Computed values

At the r2SCAN meta-GGA level, Y₃Rh (No. 62) shows a net moment of 0.13 μB per atom.

At the HSE06+D3 level, Er₂SiBr₂ (No. 164) (remark: 4f moments left out) shows a net moment of 0.00 μB per atom.

According to r2SCAN+rVV10, Y₄Te₇ (No. 111) has a net moment of 0.00 μB per atom.

According to r2SCAN meta-GGA, AgInTeS (No. 24) has a net moment of 0.00 μB per atom.